| Compound | System | Theory | Remark | Result |
|---|---|---|---|---|
| protonolysis reaction Al(CH₃)₂Cl(g) + HCl(g) → Al(CH₃)Cl₂(g) + CH₄(g) | - | transition-state theory with Eckart tunneling on PBE0-D3(BJ)//ωB97X-D3(BJ) | the same calculation in ωB97M-V missed its lab check on rates | log10 k at 100 °C (high-pressure limit, k in cm³ molecule⁻¹ s⁻¹) -12.7; log10 k at 200 °C (high-pressure limit, k in cm³ molecule⁻¹ s⁻¹) -12.8; log10 k at 300 °C (high-pressure limit, k in cm³ molecule⁻¹ s⁻¹) -12.8; log10 k at 400 °C (high-pressure limit, k in cm³ molecule⁻¹ s⁻¹) -12.7 |
| gas-phase oxidative addition Pt(acac)2 + NH3 → PtH(acac)2(NH2) | acac: acetylacetonate | transition-state theory with Eckart tunneling on ωB97M-V//ωB97X-D3(BJ) | this method missed its lab check on rates; may be far slower at low pressure | log10 k at 100 °C (high-pressure limit, k in cm³ molecule⁻¹ s⁻¹) -36.6; log10 k at 200 °C (high-pressure limit, k in cm³ molecule⁻¹ s⁻¹) -31.6; log10 k at 300 °C (high-pressure limit, k in cm³ molecule⁻¹ s⁻¹) -28.3; log10 k at 400 °C (high-pressure limit, k in cm³ molecule⁻¹ s⁻¹) -25.9 |
| formation of Ni(SiH₃)₂(CO)₃ from Ni(CO)₃ and Si₂H₆ by gas-phase oxidative addition | - | transition-state theory with Eckart tunneling on PW6B95-D3(BJ)//ωB97X-D3(BJ) | the same calculation in ωB97M-V missed its lab check on rates; may be far slower at low pressure | log10 k at 100 °C (high-pressure limit, k in cm³ molecule⁻¹ s⁻¹) -15.6; log10 k at 200 °C (high-pressure limit, k in cm³ molecule⁻¹ s⁻¹) -15.2; log10 k at 300 °C (high-pressure limit, k in cm³ molecule⁻¹ s⁻¹) -14.9; log10 k at 400 °C (high-pressure limit, k in cm³ molecule⁻¹ s⁻¹) -14.7 |
| ligand redistribution SiBr₄(g) + BH₃(g) → SiHBr₃(g) + BH₂Br(g) | - | transition-state theory with Eckart tunneling on PW6B95-D3(BJ)//ωB97X-D3(BJ) | not checked against measurements | log10 k at 100 °C (high-pressure limit, k in cm³ molecule⁻¹ s⁻¹) -19.4; log10 k at 200 °C (high-pressure limit, k in cm³ molecule⁻¹ s⁻¹) -18.0; log10 k at 300 °C (high-pressure limit, k in cm³ molecule⁻¹ s⁻¹) -17.1; log10 k at 400 °C (high-pressure limit, k in cm³ molecule⁻¹ s⁻¹) -16.4 |
| gas-phase reaction Si(CH3)3(N(CH3)2) + Si(OOH)(OSiH3)3 → Si(CH3)3(OOSi(OSiH3)3) + HN(CH3)2 | second reactant: a molecular model of a hydroperoxide; surface modeled: silica | transition-state theory with Eckart tunneling on PBE0-D3(BJ)//ωB97X-D3(BJ) | not checked against measurements; part of the path wasn't followed, so the barrier may be higher; overstated, as the saddle lies below the reactants | log10 k at 100 °C (high-pressure limit, k in cm³ molecule⁻¹ s⁻¹) -19.2; log10 k at 200 °C (high-pressure limit, k in cm³ molecule⁻¹ s⁻¹) -19.0; log10 k at 300 °C (high-pressure limit, k in cm³ molecule⁻¹ s⁻¹) -18.8; log10 k at 400 °C (high-pressure limit, k in cm³ molecule⁻¹ s⁻¹) -18.7 |
| ligand redistribution TaI₅(g) + Al(C₂H₅)₃(g) → Ta(C₂H₅)I₄(g) + Al(C₂H₅)₂I(g) | - | transition-state theory with Eckart tunneling on PBE0-D3(BJ)//ωB97X-D3(BJ) | not checked against measurements; overstated, as the saddle lies below the reactants | log10 k at 100 °C (high-pressure limit, k in cm³ molecule⁻¹ s⁻¹) -11.2; log10 k at 200 °C (high-pressure limit, k in cm³ molecule⁻¹ s⁻¹) -12.3; log10 k at 300 °C (high-pressure limit, k in cm³ molecule⁻¹ s⁻¹) -13.0; log10 k at 400 °C (high-pressure limit, k in cm³ molecule⁻¹ s⁻¹) -13.5 |
| the gas-phase protolysis IrCp(CO)2 + N2H4 → Ir(NH2NH)(CO)2 + CpH | - | transition-state theory with Eckart tunneling on r2SCAN-D4//ωB97X-D3(BJ) | the same calculation in ωB97M-V missed its lab check on rates | log10 k at 100 °C (high-pressure limit, k in cm³ molecule⁻¹ s⁻¹) -25.7; log10 k at 200 °C (high-pressure limit, k in cm³ molecule⁻¹ s⁻¹) -23.3; log10 k at 300 °C (high-pressure limit, k in cm³ molecule⁻¹ s⁻¹) -21.7; log10 k at 400 °C (high-pressure limit, k in cm³ molecule⁻¹ s⁻¹) -20.6 |
| the gas-phase ligand exchange SiH2Cl2 + AlH3 → SiH3Cl + AlH2Cl | - | transition-state theory with Eckart tunneling on CCSD(T)//ωB97X-D3(BJ) | not checked against measurements; overstated, as the saddle lies below the reactants | log10 k at 100 °C (high-pressure limit, k in cm³ molecule⁻¹ s⁻¹) -14.5; log10 k at 200 °C (high-pressure limit, k in cm³ molecule⁻¹ s⁻¹) -14.2; log10 k at 300 °C (high-pressure limit, k in cm³ molecule⁻¹ s⁻¹) -14.0; log10 k at 400 °C (high-pressure limit, k in cm³ molecule⁻¹ s⁻¹) -13.8 |
| formation of MoH(SiH₃)Cl₄ from MoCl₄ and SiH₄ by gas-phase oxidative addition | - | transition-state theory with Eckart tunneling on r2SCAN-D4//ωB97X-D3(BJ) | the same calculation in ωB97M-V missed its lab check on rates; part of the path wasn't followed, so the barrier may be higher; needs a change of spin, so may be far slower; may be far slower at low pressure; a path in another spin may be far faster | log10 k (k in cm³ molecule⁻¹ s⁻¹, 100 °C, singlet path, high-pressure limit) -30.9; log10 k (k in cm³ molecule⁻¹ s⁻¹, 200 °C, singlet path, high-pressure limit) -27.2; log10 k (k in cm³ molecule⁻¹ s⁻¹, 300 °C, singlet path, high-pressure limit) -24.7; log10 k (k in cm³ molecule⁻¹ s⁻¹, 400 °C, singlet path, high-pressure limit) -23.0 |
| CoCl₂ + CH₃ → CoCl + CH₃Cl (abstraction, gas phase) | - | transition-state theory with Eckart tunneling on r2SCAN-D4//ωB97X-D3(BJ) | not checked against measurements; part of the path wasn't followed, so the barrier may be higher | log10 k at 100 °C (high-pressure limit, k in cm³ molecule⁻¹ s⁻¹) -20.1; log10 k at 200 °C (high-pressure limit, k in cm³ molecule⁻¹ s⁻¹) -17.8; log10 k at 300 °C (high-pressure limit, k in cm³ molecule⁻¹ s⁻¹) -16.3; log10 k at 400 °C (high-pressure limit, k in cm³ molecule⁻¹ s⁻¹) -15.3 |
| gas-phase protolysis Ir(MeCp)(chd) + HI → Ir(chd)I + MeCpH | MeCpH: 1-methylcyclopentadiene, chd: 1,3-cyclohexadiene | transition-state theory with Eckart tunneling on ωB97M-V//ωB97X-D3(BJ) | this method missed its lab check on rates | log10 k at 100 °C (high-pressure limit, k in cm³ molecule⁻¹ s⁻¹) -26.1; log10 k at 200 °C (high-pressure limit, k in cm³ molecule⁻¹ s⁻¹) -23.5; log10 k at 300 °C (high-pressure limit, k in cm³ molecule⁻¹ s⁻¹) -21.9; log10 k at 400 °C (high-pressure limit, k in cm³ molecule⁻¹ s⁻¹) -20.7 |
| the gas-phase protolysis SiHCl3 + HI → SiHCl2I + HCl | - | transition-state theory with Eckart tunneling on PBE0-D3(BJ)//ωB97X-D3(BJ) | the same calculation in ωB97M-V missed its lab check on rates | log10 k at 100 °C (high-pressure limit, k in cm³ molecule⁻¹ s⁻¹) -33.5; log10 k at 200 °C (high-pressure limit, k in cm³ molecule⁻¹ s⁻¹) -29.1; log10 k at 300 °C (high-pressure limit, k in cm³ molecule⁻¹ s⁻¹) -26.2; log10 k at 400 °C (high-pressure limit, k in cm³ molecule⁻¹ s⁻¹) -24.2 |
| gas-phase ligand exchange Pt(CH3)3Cp + AlH3 → PtH(CH3)2Cp + AlH2(CH3) | - | transition-state theory with Eckart tunneling on ωB97M-V//ωB97X-D3(BJ) | not checked against measurements | log10 k at 100 °C (high-pressure limit, k in cm³ molecule⁻¹ s⁻¹) -20.9; log10 k at 200 °C (high-pressure limit, k in cm³ molecule⁻¹ s⁻¹) -19.6; log10 k at 300 °C (high-pressure limit, k in cm³ molecule⁻¹ s⁻¹) -18.7; log10 k at 400 °C (high-pressure limit, k in cm³ molecule⁻¹ s⁻¹) -18.0 |
| gas-phase reaction between AlCl₃ and atomic H yielding AlCl₂ and HCl by abstraction | - | transition-state theory with Eckart tunneling on r2SCAN-D4//ωB97X-D3(BJ) | - | log10 k at 100 °C (high-pressure limit, k in cm³ molecule⁻¹ s⁻¹) -15.6; log10 k at 200 °C (high-pressure limit, k in cm³ molecule⁻¹ s⁻¹) -14.4; log10 k at 300 °C (high-pressure limit, k in cm³ molecule⁻¹ s⁻¹) -13.7; log10 k at 400 °C (high-pressure limit, k in cm³ molecule⁻¹ s⁻¹) -13.1 |
| gas-phase reaction Si(CH3)2(N(CH3)2)2 + SiCl(OSiH3)3 → SiCl(CH3)2(N(CH3)2) + Si(OSiH3)3(N(CH3)2) | second reactant: a molecular model of a chloride; surface modeled: silica | transition-state theory with Eckart tunneling on PBE0-D3(BJ)//ωB97X-D3(BJ) | not checked against measurements; part of the path wasn't followed, so the barrier may be higher | log10 k at 100 °C (high-pressure limit, k in cm³ molecule⁻¹ s⁻¹) -32.1; log10 k at 200 °C (high-pressure limit, k in cm³ molecule⁻¹ s⁻¹) -29.2; log10 k at 300 °C (high-pressure limit, k in cm³ molecule⁻¹ s⁻¹) -27.2; log10 k at 400 °C (high-pressure limit, k in cm³ molecule⁻¹ s⁻¹) -25.8 |
| formation of Rh(NH₂)₂Cl(PF₃) from RhCl(PF₃) and N₂H₄ by gas-phase oxidative addition | - | transition-state theory with Eckart tunneling on CCSD(T)//ωB97X-D3(BJ) | the same calculation in ωB97M-V missed its lab check on rates; needs a change of spin, so may be far slower; may be far slower at low pressure; a path in another spin may be far faster; its basis overbinds saddles with such heavy atoms, so the barrier is probably too low | decadic logarithm of the infinite-pressure rate coefficient in cm³ s⁻¹ molecule⁻¹ for the triplet route at 100 °C -19.8; decadic logarithm of the infinite-pressure rate coefficient in cm³ s⁻¹ molecule⁻¹ for the triplet route at 200 °C -18.6; decadic logarithm of the infinite-pressure rate coefficient in cm³ s⁻¹ molecule⁻¹ for the triplet route at 300 °C -17.8; decadic logarithm of the infinite-pressure rate coefficient in cm³ s⁻¹ molecule⁻¹ for the triplet route at 400 °C -17.2 |